DFT results

- Nb7Ir [R-3m, rhombohedral]: r2SCAN volume per atom 17.4 Å3/atom
- rutile WO2: RPA@r2SCAN formation energy per atom -1.90 eV/atom [measured: WO2 (monoclinic, P21/c): formation enthalpy -589.5 kJ/mol (298 K)]